Computed values

LiCaAgAl (F-43m) (P = 2.5 GPa) was studied in PET-OMAD-S (machine-learned potential), where its wavenumber of the lowest-lying optical phonon at the Brillouin zone centre (negative if imaginary) equals 124.2 cm^-1.
Within GFN1-xTB (tight binding), SbB5N6 (Amm2) is found to have a wavenumber of the lowest-lying optical phonon at the Brillouin zone centre (negative if imaginary) of -669.9 cm^-1.
barium hydride fluoride (F-43m) was studied in DFT-PBEsol, where its wavenumber of the lowest-lying optical phonon at the Brillouin zone centre (negative if imaginary) equals 184.4 cm^-1, its mean electronic dielectric constant ε∞ equals 2.958, its isotropically averaged refractive index n(λ → ∞) equals 1.720 and its birefringence (ne − no) equals 0.000.
Within SevenNet-l3i5 (machine-learned potential), AuCu2Co (F-43m) is found to have a wavenumber of the lowest-lying optical phonon at the Brillouin zone centre (negative if imaginary) of 107.8 cm^-1.
PtAgGa4 (P4/mmm) was studied in SevenNet-l3i5 (machine-learned potential), where its wavenumber of the lowest-lying optical phonon at the Brillouin zone centre (negative if imaginary) equals 12.64 cm^-1.
Within DFT-PBEsol, zinc-blende aluminum phosphide (ε = -4.5% along [110], all other strain components zero) is found to have a wavenumber of the lowest-lying optical phonon at the Brillouin zone centre (negative if imaginary) of 456.4 cm^-1, a mean electronic dielectric constant ε∞ of 8.303 and an isotropically averaged refractive index n(λ → ∞) of 2.881. When unstrained AlP (F-43m) is measured, the refractive index is 2.97 (at the band-gap energy). When unstrained AlP (sphalerite, F-43m) is measured, the electronic permittivity is 7.5 (derived from refractive index measurements).
Within DFT-PBE, zinc silicon nitride (R3m) is found to have a wavenumber of the lowest-lying optical phonon at the Brillouin zone centre (negative if imaginary) of 164.7 cm^-1.
Within PET-OMat-S (machine-learned potential), MnRh2Lu (Fm-3m) is found to have a wavenumber of the lowest-lying optical phonon at the Brillouin zone centre (negative if imaginary) of 143.0 cm^-1.
Within PET-OMAD-S (machine-learned potential), SbB5P6 (Cm) is found to have a wavenumber of the lowest-lying optical phonon at the Brillouin zone centre (negative if imaginary) of 71.80 cm^-1.
Within PET-OMat-S (machine-learned potential), Ge3Si5 (Cm) (+1.5% uniaxial strain along [100], other dimensions held) is found to have a wavenumber of the lowest-lying optical phonon at the Brillouin zone centre (negative if imaginary) of 79.77 cm^-1.
Within DFT-PBE, trigonal Te (P3121) (+2% biaxial strain in the (0001) plane) is found to have a wavenumber of the lowest-lying optical phonon at the Brillouin zone centre (negative if imaginary) of 81.05 cm^-1.
Within PET-OMat-S (machine-learned potential), Ta2Hf3Si (P6_3/mmc) is found to have a wavenumber of the lowest-lying optical phonon at the Brillouin zone centre (negative if imaginary) of -98.93 cm^-1.
ordered HgS0.5Se0.5 (P3m1) was studied in DFT-PBE, where its wavenumber of the lowest-lying optical phonon at the Brillouin zone centre (negative if imaginary) equals 22.82 cm^-1.
ordered Ti0.5Zr0.5N (P4/mmm) (P = 4 GPa) was studied in PET-MAD-S 1.6 (machine-learned potential), where its wavenumber of the lowest-lying optical phonon at the Brillouin zone centre (negative if imaginary) equals 200.0 cm^-1.
ordered Mg0.25Zn0.5Hg0.25Se (Pmm2) ((001) plane strained biaxially by -1%) was studied in MACE-MPA-0 (machine-learned potential), where its wavenumber of the lowest-lying optical phonon at the Brillouin zone centre (negative if imaginary) equals 27.85 cm^-1.
TaWSe4 (P-6m2) (in the unit cell of TaWS4) was studied in rVV10, where its wavenumber of the lowest-lying optical phonon at the Brillouin zone centre (negative if imaginary) equals 33.65 cm^-1.
Within DFT-PBEsol, In4ScAlN6 (P3m1) (P = 5 GPa) is found to have a wavenumber of the lowest-lying optical phonon at the Brillouin zone centre (negative if imaginary) of 46.75 cm^-1.
Within PET-OMat-S (machine-learned potential), Ag3In4Sn (Pm) is found to have a wavenumber of the lowest-lying optical phonon at the Brillouin zone centre (negative if imaginary) of 29.13 cm^-1.
Within revPBE, wurtzite gallium arsenide is found to have a wavenumber of the lowest-lying optical phonon at the Brillouin zone centre (negative if imaginary) of 61.18 cm^-1.
Within MACE-MPA-0+D3(BJ) (machine-learned potential), Cd2HgZn3S6 (P3m1) is found to have a wavenumber of the lowest-lying optical phonon at the Brillouin zone centre (negative if imaginary) of 22.16 cm^-1.
ordered GeS0.25Se0.5Te0.25 (Pm) ((001) plane strained biaxially by +1.5%) was studied in rVV10, where its wavenumber of the lowest-lying optical phonon at the Brillouin zone centre (negative if imaginary) equals 23.35 cm^-1.
Within DFT (LDA), rutile HfO2 (P42/mnm) is found to have a wavenumber of the lowest-lying optical phonon at the Brillouin zone centre (negative if imaginary) of 96.09 cm^-1.
Within PET-OMat-S (machine-learned potential), La2ScVO6 (P4/mmm) is found to have a wavenumber of the lowest-lying optical phonon at the Brillouin zone centre (negative if imaginary) of -135.0 cm^-1.
silicon (C2/m) (ε = +3.6% along [100], all other strain components zero) was studied in DFT-PBEsol, where its wavenumber of the lowest-lying optical phonon at the Brillouin zone centre (negative if imaginary) equals 79.56 cm^-1.
Within PET-OMat-S (machine-learned potential), SbAlN2 (Pmc2_1) is found to have a wavenumber of the lowest-lying optical phonon at the Brillouin zone centre (negative if imaginary) of 88.47 cm^-1.
hcp silver (P6_3/mmc) ((0001) plane strained biaxially by -1.5%) was studied in PET-OMat-S (machine-learned potential), where its wavenumber of the lowest-lying optical phonon at the Brillouin zone centre (negative if imaginary) equals 60.49 cm^-1.
LaGe2NbO6 (Amm2) was studied in SevenNet-0+D3(BJ) (machine-learned potential), where its wavenumber of the lowest-lying optical phonon at the Brillouin zone centre (negative if imaginary) equals 40.79 cm^-1.
tetradymite-type Sb2SeTe2 was studied in PET-OMat-S+D3(BJ) (machine-learned potential), where its wavenumber of the lowest-lying optical phonon at the Brillouin zone centre (negative if imaginary) equals 44.36 cm^-1.
Within DFT-PBEsol, MoVC2 (R-3m) is found to have a wavenumber of the lowest-lying optical phonon at the Brillouin zone centre (negative if imaginary) of 102.8 cm^-1.
wurtzite indium phosphide (shear strain of +4.5% between the [11-20] and [1-100] directions) was studied in PET-OMat-S (machine-learned potential), where its wavenumber of the lowest-lying optical phonon at the Brillouin zone centre (negative if imaginary) equals 52.26 cm^-1.
MoCo3 (Pm-3m) (in the unit cell of TaCo3) was studied in SevenNet-0 (machine-learned potential), where its wavenumber of the lowest-lying optical phonon at the Brillouin zone centre (negative if imaginary) equals 126.7 cm^-1.
Within PET-MAD-S 1.6 (machine-learned potential), BaPtSb (P-6m2) is found to have a wavenumber of the lowest-lying optical phonon at the Brillouin zone centre (negative if imaginary) of 51.59 cm^-1.